Calculated properties

According to transition-state theory on r²SCAN+rVV10 (no better than guessing on published processes), the initial uptake of tricarbonyl(2,3-dimethylbutadiene)ruthenium after the inhibitor 3-hexyne (100 Pa; a full layer wherever it stays) on bare Ru(0001) versus methylated amorphous SiO2 (a model of SiOCH), with 2.8 Si-CH3 and 1.4 OH per nm² (precursor at 10 Pa) (remark: this method missed its lab check on sticking probabilities; first steps on ideal surfaces, not a film's selectivity; one patch of a glass that a learned potential made; the limits are for a further step that takes 1 s or no time; the slab may have a lower form; this approach missed its lab check on selectivity; uptake on Ru(0001) is rough; uptake on SiOCH may be too low) has a lower limit of log10 of the uptake rate on Ru(0001) over that on SiOCH (250 °C) of -9.0, a lower limit of log10 of the uptake rate on Ru(0001) over that on SiOCH (350 °C) of -7.6, a upper limit of log10 of the uptake rate on Ru(0001) over that on SiOCH (250 °C) of -7.4 and a upper limit of log10 of the uptake rate on Ru(0001) over that on SiOCH (350 °C) of -5.0.